Computed values

Compound, Case, Method, Remark, Result
a free-standing (110) film of 6 cation layers cut from tetragonal (P42/nmc) HfO2, "indexed on a 3.6 × 3.6 × 5.2 Å cell, at -1.5% biaxial strain, bare", r²SCAN+rVV10, the same calculation in HSE06 missed its lab check; it may have no barrier to the lower form; only metastable; the k-mesh can miss a band edge, "ionisation energy (from the bulk band edge, mean of both faces) 8.38 eV"
"freestanding ZrO₂ membrane with (001) faces and 6 cation layers, derived from the polar oIII polymorph (Pca2_1)", "polar axis c, with 1 × (O replaced by 2 F) on each face per 27 Å² cell, faces named by its polarization as cut", HSE06 on r²SCAN+rVV10 geometries, "not checked against measurements; the film left that phase as it relaxed, and what it became depends on the search; the k-mesh can miss a band edge", ionisation energy (polarization's positive face) 8.91 eV; ionisation energy (polarization's negative face) 8.91 eV; electron affinity (polarization's positive face) 3.58 eV; electron affinity (polarization's negative face) 3.58 eV; calculated band gap (counting any surface states) 5.33 eV